Calculated properties

α-cristobalite SiO2(101) surface with 4.9 single silanol groups per nm², band of the torsion of OH bonded to Si (one mode per cell) at the reacting site after the step O-SiMe3* + HfCl4 → O-HfCl3* + SiMe3Cl (earlier: SiMe3(NMe2) binds at O-H and loses NMe2 as HNMe2), cell area 1.6 nm²; rev-vdW-DF2 (remark: such values missed their lab check in r2SCAN+rVV10; the product may have lower forms); harmonic frequency: 501 cm⁻¹
amorphous Si3N4 surface carrying 4.3 × 10¹⁴ NH2/cm² and 4.3 × 10¹⁴ NH/cm², band of the Si-N stretch of NH2 bonded to Hf and Si (one mode per cell) at the reacting site after the step N-H* + HfCl4 → N-HfCl3* + HCl, cell area 1.2 nm²; PBEsol (remark: such values missed their lab check in r2SCAN+rVV10; one small patch, and a learned potential made the glass; the product may have lower forms); harmonic frequency: 746 cm⁻¹
H-saturated Si(100)-2×1 (two H per dimer, one on each Si), band of the skeletal bend at CH bonded to two C and Hf (the 2nd highest in wavenumber of 3 such; 2 modes per cell) at the reacting site after the step Si-H* + Hf(MeCp)2Me(OMe) → Si-Hf(MeCp)2(OMe)* + CH4, cell area 1.2 nm²; r2SCAN+rVV10 (remark: the product may have lower forms); ω_harm (intensity-weighted mean): 625 cm⁻¹
Mo(110) with no preadsorbed species, band of the C-C stretch of CH2 bonded to C and Ru (mixed with the C-C stretch of CH3 bonded to C; one mode per cell) at the reacting site after the step Ru(dmbd)(CO)3 → Ru(dmbd)(CO)2* + CO* (dmbd = 2,3-dimethylbutadiene), cell area 1.1 nm²; rev-vdW-DF2 (remark: such values missed their lab check in r2SCAN+rVV10; the product may have lower forms); harmonic frequency: 1257 cm⁻¹